Relaxed structures from a DFT study of CH2CHCHC adsorbed on Al/Cu-terminated θ-CuAl2(101)

They can include metastable forms and reference structures, such as a clean host or a free molecule. Learned potentials proposed many of the starting structures, and made any amorphous part.

A slab (Al48C4Cu24H4), relaxed in rev-vdW-DF2 with the first 30 atoms held:
80
Lattice="12.0884 0 0 -3.0221 11.6434 0 0 0 22.5" pbc="T T F"
Al 3.979 2.763 6
Al 10.023 2.763 6
Al 0.957 6.644 6
Al 7.001 6.644 6
Al -2.065 10.525 6
Al 3.979 10.525 6
Cu 0 1.254 6.348
Cu 6.044 1.254 6.348
Cu 3.022 5.135 6.348
Cu 9.066 5.135 6.348
Cu 0 9.016 6.348
Cu 6.044 9.016 6.348
Al 0.957 3.626 6.696
Al 7.001 3.626 6.696
Al 3.979 7.507 6.696
Al 10.023 7.507 6.696
Al 0.957 11.388 6.696
Al 7.001 11.388 6.696
Al 2.065 1.235 7.896
Al 8.11 1.235 7.896
Al -0.957 5.116 7.896
Al 5.088 5.116 7.896
Al 2.065 8.997 7.896
Al 8.11 8.997 7.896
Cu 3.022 3.607 8.244
Cu 9.066 3.607 8.244
Cu 0 7.488 8.244
Cu 6.044 7.488 8.244
Cu 3.022 11.369 8.244
Cu 9.066 11.369 8.244
Al 5.076 2.085 8.592
Al 11.097 2.072 8.578
Al 2.015 5.941 8.618
Al 8.103 5.959 8.616
Al 5.042 9.832 8.575
Al -0.966 9.858 8.597
Al 3.987 7.441 9.725
Al 10.014 7.483 9.727
Al 6.978 11.334 9.73
Al 0.97 3.544 9.752
Al 6.999 3.569 9.754
Al 0.985 11.315 9.759
Cu 3.028 2.026 10.104
Cu 8.99 2.023 10.11
Cu 6.044 5.924 10.14
Cu 2.991 9.762 10.144
Cu 9.043 9.848 10.123
Cu -0.014 5.908 10.25
Al 6.976 0.457 10.508
Al 3.985 4.445 10.453
Al 9.985 4.374 10.542
Al 0.979 8.192 10.547
Al 6.988 8.292 10.482
Al 1.002 0.552 10.565
Al 10.995 1.838 11.567
Al -1.017 9.794 11.643
Al 5.094 2 11.677
Al 8.113 5.962 11.683
Al 5.018 9.727 11.674
Al 2.069 5.828 11.928
Cu 3.106 0.424 12.036
Cu 8.996 0.396 12.031
Cu -0.111 4.071 11.954
Cu 6.087 4.331 12.038
Cu 3.047 8.151 12.05
Cu 9.014 8.274 11.993
Al 7.742 2.545 12.332
Al 4.832 6.519 12.315
Al -1.107 6.914 12.284
Al 1.687 10.25 12.342
Al 7.698 10.347 12.335
Al 2.503 2.844 12.372
C 1.536 4.363 13.156
H 0.726 6.979 14.048
C 0.455 4.2 14.083
C -0.307 6.614 14.177
H 0.268 3.215 14.533
C -0.423 5.216 14.495
H -0.893 7.28 14.822
H 10.8 4.902 15.088

A slab (Al48C4Cu24H4), relaxed in rev-vdW-DF2 with the first 30 atoms held:
80
Lattice="12.0884 0 0 -3.0221 11.6434 0 0 0 22.5" pbc="T T F"
Al 3.979 2.763 6
Al 10.023 2.763 6
Al 0.957 6.644 6
Al 7.001 6.644 6
Al -2.065 10.525 6
Al 3.979 10.525 6
Cu 0 1.254 6.348
Cu 6.044 1.254 6.348
Cu 3.022 5.135 6.348
Cu 9.066 5.135 6.348
Cu 0 9.016 6.348
Cu 6.044 9.016 6.348
Al 0.957 3.626 6.696
Al 7.001 3.626 6.696
Al 3.979 7.507 6.696
Al 10.023 7.507 6.696
Al 0.957 11.388 6.696
Al 7.001 11.388 6.696
Al 2.065 1.235 7.896
Al 8.11 1.235 7.896
Al -0.957 5.116 7.896
Al 5.088 5.116 7.896
Al 2.065 8.997 7.896
Al 8.11 8.997 7.896
Cu 3.022 3.607 8.244
Cu 9.066 3.607 8.244
Cu 0 7.488 8.244
Cu 6.044 7.488 8.244
Cu 3.022 11.369 8.244
Cu 9.066 11.369 8.244
Al 5.08 2.087 8.589
Al 11.075 2.071 8.619
Al 2.031 5.956 8.58
Al 8.097 5.967 8.592
Al -0.964 9.833 8.608
Al 5.094 9.853 8.566
Al 6.957 3.597 9.742
Al 3.956 7.45 9.713
Al 10.036 7.441 9.744
Al 0.94 11.345 9.728
Al 0.985 3.559 9.763
Al 7.005 11.337 9.813
Cu -0.014 5.926 10.131
Cu 6.011 5.973 10.097
Cu 3.03 9.797 10.092
Cu 9.075 9.813 10.15
Cu 8.977 2.041 10.235
Cu 3.091 2.068 10.204
Al 7.111 8.231 10.433
Al 0.953 0.511 10.476
Al 10.036 4.412 10.477
Al 3.951 4.455 10.488
Al 0.946 8.309 10.507
Al 6.991 0.496 10.579
Al 5.116 9.59 11.529
Al 11.099 2.029 11.608
Al 1.994 5.94 11.67
Al 8.046 5.964 11.661
Al -0.94 9.78 11.697
Cu 2.943 0.442 12.021
Al 5.014 2.224 12.03
Cu 0.029 4.326 12.025
Cu 5.972 4.475 11.981
Cu 9.161 8.176 12.033
Cu 2.995 8.281 12.021
Cu 9.139 0.338 12.122
Al 8.108 3.294 12.246
Al 1.949 10.658 12.219
Al 4.65 6.517 12.326
Al 1.668 2.554 12.367
Al -1.246 6.464 12.351
Al 7.752 10.183 12.353
C 6.153 0.663 12.482
C 7.241 0.355 13.421
H 4.259 10.939 13.74
C 8.209 1.123 14.065
C 8.277 2.61 14.101
H 9.207 2.958 14.573
H 7.427 3.039 14.664
H 8.841 0.57 14.772

A slab (Al48C4Cu24H4), relaxed in rev-vdW-DF2 with the first 30 atoms held:
80
Lattice="12.0884 0 0 -3.0221 11.6434 0 0 0 22.5" pbc="T T F"
Al 3.979 2.763 6
Al 10.023 2.763 6
Al 0.957 6.644 6
Al 7.001 6.644 6
Al -2.065 10.525 6
Al 3.979 10.525 6
Cu 0 1.254 6.348
Cu 6.044 1.254 6.348
Cu 3.022 5.135 6.348
Cu 9.066 5.135 6.348
Cu 0 9.016 6.348
Cu 6.044 9.016 6.348
Al 0.957 3.626 6.696
Al 7.001 3.626 6.696
Al 3.979 7.507 6.696
Al 10.023 7.507 6.696
Al 0.957 11.388 6.696
Al 7.001 11.388 6.696
Al 2.065 1.235 7.896
Al 8.11 1.235 7.896
Al -0.957 5.116 7.896
Al 5.088 5.116 7.896
Al 2.065 8.997 7.896
Al 8.11 8.997 7.896
Cu 3.022 3.607 8.244
Cu 9.066 3.607 8.244
Cu 0 7.488 8.244
Cu 6.044 7.488 8.244
Cu 3.022 11.369 8.244
Cu 9.066 11.369 8.244
Al 8.081 5.986 8.536
Al 5.059 2.068 8.601
Al 11.106 2.076 8.597
Al 2.072 5.973 8.613
Al -0.982 9.845 8.574
Al 5.077 9.851 8.577
Al 7.03 3.563 9.68
Al 10.035 7.451 9.74
Al 0.951 11.321 9.728
Al 0.974 3.55 9.761
Al 4.008 7.49 9.766
Al 7.007 11.331 9.769
Cu -0.003 5.92 10.149
Cu 3.004 9.81 10.129
Cu 9.045 9.799 10.13
Cu 3.035 2.049 10.19
Cu 9.038 2.047 10.19
Cu 6.006 5.945 10.179
Al 0.934 0.491 10.506
Al 6.994 0.493 10.457
Al 10.079 4.338 10.503
Al 3.992 4.377 10.477
Al 0.966 8.275 10.48
Al 6.976 8.283 10.51
Al 8.16 5.942 11.443
Al 11.073 1.983 11.683
Al 1.999 5.895 11.672
Al -1.027 9.728 11.656
Al 5.014 9.752 11.683
Al 4.971 1.746 11.796
Cu 6.242 4.315 11.9
Cu 2.945 0.358 12.031
Cu 9.122 0.374 12.04
Cu 0.035 4.3 12.035
Cu 3.006 8.21 12.013
Cu 9.093 8.192 12.022
Al -1.344 6.403 12.341
Al 1.662 10.302 12.334
Al 1.655 2.497 12.352
Al 4.575 6.361 12.358
Al 7.718 10.249 12.355
Al 7.602 2.164 12.565
C 5.874 2.888 13.176
H 6.43 5.733 13.987
C 5.342 5.767 14.194
C 5.164 3.244 14.372
C 4.848 4.518 14.781
H 5.14 6.637 14.838
H 4.787 2.425 15
H 4.179 4.61 15.643

A slab (Al48C4Cu24H4), relaxed in rev-vdW-DF2 with the first 30 atoms held:
80
Lattice="12.0884 0 0 -3.0221 11.6434 0 0 0 22.5" pbc="T T F"
Al 3.979 2.763 6
Al 10.023 2.763 6
Al 0.957 6.644 6
Al 7.001 6.644 6
Al -2.065 10.525 6
Al 3.979 10.525 6
Cu 0 1.254 6.348
Cu 6.044 1.254 6.348
Cu 3.022 5.135 6.348
Cu 9.066 5.135 6.348
Cu 0 9.016 6.348
Cu 6.044 9.016 6.348
Al 0.957 3.626 6.696
Al 7.001 3.626 6.696
Al 3.979 7.507 6.696
Al 10.023 7.507 6.696
Al 0.957 11.388 6.696
Al 7.001 11.388 6.696
Al 2.065 1.235 7.896
Al 8.11 1.235 7.896
Al -0.957 5.116 7.896
Al 5.088 5.116 7.896
Al 2.065 8.997 7.896
Al 8.11 8.997 7.896
Cu 3.022 3.607 8.244
Cu 9.066 3.607 8.244
Cu 0 7.488 8.244
Cu 6.044 7.488 8.244
Cu 3.022 11.369 8.244
Cu 9.066 11.369 8.244
Al 5.059 2.078 8.588
Al 11.145 2.098 8.616
Al 2.045 5.959 8.595
Al 8.078 5.957 8.61
Al -0.98 9.826 8.583
Al 5.068 9.845 8.58
Al 3.997 7.46 9.743
Al 0.974 11.311 9.713
Al 7.01 11.317 9.749
Al 0.976 3.615 9.807
Al 6.994 3.563 9.761
Al 10.012 7.439 9.769
Cu 9.032 2.03 10.117
Cu -0.019 5.938 10.148
Cu 3.024 9.809 10.134
Cu 9.056 9.796 10.14
Cu 3.012 2.061 10.166
Cu 5.998 5.92 10.161
Al 0.989 0.45 10.48
Al 7.003 0.495 10.5
Al 9.939 4.433 10.462
Al 1.032 8.245 10.477
Al 7.028 8.253 10.507
Al 3.832 4.453 10.6
Al 5.054 2.002 11.622
Al 11.06 1.959 11.566
Al 5.079 9.775 11.642
Al 8.095 5.933 11.723
Al -0.998 9.773 11.656
Cu 3.082 0.365 11.956
Cu 9.081 0.434 12.024
Cu -0.219 4.269 11.997
Cu 6.053 4.316 12.031
Al 1.938 6.026 12.005
Cu 3.106 8.251 12.033
Cu 9.089 8.206 12.052
Al 1.648 2.442 12.258
Al 7.709 2.524 12.334
Al 4.708 6.442 12.344
Al 1.741 10.321 12.344
Al 7.72 10.297 12.343
Al -0.857 7.095 12.363
C 0.399 5.82 13.233
H 2.642 4.034 13.943
C -0.079 4.826 14.146
C 1.919 3.23 14.163
C 0.603 3.666 14.562
H -1.072 4.953 14.599
H 2.36 2.46 14.804
H 0.037 2.991 15.214
